DFT results

Within r2SCAN, monoclinic Ge5STe4 [Cm] (+2.4% biaxial strain in the (001) plane) is found to have a hole mass (harmonic mean over directions) of 0.264 m_e, an energy relative to the unstrained cell of 4.577 meV/atom and a mean in-plane stress, positive in tension of 1.188 GPa. Within PBEsol, Sr3HfSnO7 [I4mm] (+2.25% biaxial strain in the (001) plane, other dimensions held) is found to have a hole mass (harmonic mean over directions) of 1.348 m_e, an energy relative to the unstrained cell of 13.65 meV/atom and a mean in-plane stress, positive in tension of 6.685 GPa. Within PBE, Ba2CaWO6 [I4/m] (+2.4% biaxial strain in the (110) plane, other dimensions held) (remark: doubtful) is found to have a hole mass (harmonic mean over directions) of 2.501 m_e. tetragonal ZnCdPb2O4 [P4mm] was studied in r2SCAN+rVV10 (remark: doubtful), where its hole mass (harmonic mean over directions) equals 1.245 m_e. monoclinic NbVO5 [Cm] (+2.25% shear strain between [010] and [100]) was studied in PBE+U, where its hole mass (harmonic mean over directions) equals 2.105 m_e, its energy relative to the unstrained cell equals 0.543 meV/atom and its shear stress equals 0.518 GPa. Within LDA, rhombohedral In2AlN3 [R3] is found to have a hole mass (harmonic mean over directions) of 0.306 m_e. Within PBEsol+D3(BJ), orthorhombic HgBe3S2Se2 [Pmm2] (-2% biaxial strain in the (010) plane) (remark: doubtful) is found to have a hole mass (harmonic mean over directions) of 0.620 m_e. Y2ScAlO6 [P-6m2] was studied in WC, where its hole mass (harmonic mean over directions) equals 1.400 m_e. Within PBEsol, orthorhombic CsNbO3 [Amm2] is found to have a hole mass (harmonic mean over directions) of 2.281 m_e. tetragonal ScHf2TaO8 [I-4] (+3% biaxial strain in the (001) plane, other dimensions held) was studied in PBEsol (remark: doubtful), where its hole mass (harmonic mean over directions) equals 1.766 m_e. Within rev-vdW-DF2, trigonal ZrSSe [P3m1] is found to have a hole mass (harmonic mean over directions) of 0.297 m_e, a shear modulus (Hill average) of 24.65 GPa, a Young's modulus (Hill average) of 59.97 GPa, an elastic constant C11 of 120.9 GPa and an elastic constant C12 of 24.91 GPa. Within PBE+D3(BJ), ZrSn2S4Se2 [P3m1] is found to have a hole mass (harmonic mean over directions) of 0.362 m_e. Within PBEsol, chalcopyrite ZnSnP2 (+0.8% biaxial strain in the (100) plane) is found to have a hole mass (harmonic mean over directions) of 0.134 m_e, an energy relative to the unstrained cell of 0.898 meV/atom and a mean in-plane stress, positive in tension of 0.844 GPa. hexagonal AlIn2GaO6 [P-6m2] was studied in rVV10, where its hole mass (harmonic mean over directions) equals 2.027 m_e. Within PBE, monoclinic Al12As9SbP2 [Pm] is found to have a hole mass (harmonic mean over directions) of 0.258 m_e. monoclinic MgCd2ZnTe4 [Cm] was studied in PBE+D3(BJ), where its hole mass (harmonic mean over directions) equals 0.260 m_e.